O migration by the vacancy mechanism in CaF2 (Fm-3m) (fluorite-type, on F's site, paired with a vacancy of F, charge 0) was studied in HSE06, where its 3D migration energy barrier Em equals 1.03 eV and its energy of the highest saddle point for an impurity jump equals 1.03 eV.

Within HSE06, diffusion of interstitial Ni in diamond-cubic elemental silicon (Fd-3m, #227) (q=0) is found to have a 3D migration energy barrier Em of 0.14 eV.

Within RPA+ on HSE06's orbitals, diffusion of interstitial P in 4H-carborundum (q=-1) (remark: this method missed its lab check) is found to have a migration barrier in the (0 0 1) plane of 1.32 eV.

Diffusion of interstitial In in zincblende zinc telluride (q=+3) was studied in RPA+ on r2SCAN's orbitals (remark: In r2SCAN a form with the displaced host atom further from the guest, or the host further rearranged, lies up to 0.9 eV below the lowest compact form; this method missed its lab check), where its energy barrier for migration in three dimensions equals 0.64 eV.

Diffusion of interstitial Cr in diamond-cubic carbon (q=0) was studied in CCSD(T) embedded in RPA+ (remark: At the highest saddle the closed shell isn't the lowest electronic state; In earlier runs, with structures that HSE06 relaxed itself, its barrier was 2.75 eV, so r2SCAN's may not suit this or the later methods; The program warned of embedding_orbital_count_uncertain), where its energy barrier for migration in three dimensions equals 3.33 eV.

Ni-vacancy-assisted migration of Ni-site Si in fcc nickel (Fm-3m, #225) was studied in r²SCAN, where its 3D migration energy barrier Em equals 1.09 eV, its energy of the highest saddle point for an impurity jump equals 0.89 eV, its activation energy of diffusion equals 2.49 eV, its vacancy formation energy E_f equals 1.52 eV and its binding energy between a solute atom and a vacancy (positive if favourable) equals 0.12 eV. As measured, Ni (Fm-3m) has an activation energy of diffusion of 2.81 eV (for Si).

Within r²SCAN, diffusion of interstitial He in zincblende zinc monoselenide (q=0) (remark: this method missed its lab check) is found to have an energy barrier for migration in three dimensions of 0.65 eV.

Within HSE06 on a learned potential's paths, O vacancy migration in C-type gadolinium sesquioxide (ion charge: -2, path: the easiest) is found to have an Em of 0.92 eV.